Crystal; Space group; Method; Pb–neighbour distance averaged over the 3 closest atoms [Å]; Sn–neighbour distance averaged over the 3 closest atoms [Å]
SnPbHgO2Cl2; No. 8; DFT-r2SCAN; 2.450; 2.252